Calculated properties

## fluorine substituting for oxygen in amorphous InGaZnO₄ generated with a cooling rate of 270 K/ps, n-type limit (EF at the CBM), ½F₂ and ½O₂ reservoirs, O site with pre-defect bonds Zn–O 1.89, 1.95, 2.10 Å and In–O 2.17 Å
DFT (r2SCAN) results
remark: a learned potential made the glass; not checked against measurements; one site in one model; includes a lasting rearrangement of the glass
charged-state formation energy (q = -1): -0.06 eV

## an interstitial O2 molecule in amorphous In-Ga-Zn oxide (In:Ga:Zn = 3:1:1), at a site beside a void where it rests at charge 0 as a triplet O2 molecule, with O bonded to In at 2.59 Å, and O bonded to no metal, Fermi level at the conduction band minimum, against O2 gas
HSE06 (relaxed in HSE06) results
remark: a learned potential made the glass; not checked against measurements, and a related check on crystals missed; without dispersion; one site in one model
charged-state formation energy (q = 0): 1.23 eV

## SiH₂N(CH₃)₂(ads) on NiSi(111) with Ni/Si termination
optB88-vdW//rev-vdW-DF2 results
remark: the same calculation in rev-vdW-DF2 missed its lab check
formation energy relative to CH₄(g), NH₃(g), SiH₄(g) and H₂(g): -0.12 eV

## Al(CH₃CH(CH₂)CH₃)3Br adsorbed on the Al-terminated γ-TiAl(110) surface
optB88-vdW//rev-vdW-DF2 results
remark: the same calculation in rev-vdW-DF2 missed its lab check
reaction energy to form it from solid aluminum and gaseous HBr, CH₄ and H₂: 4.63 eV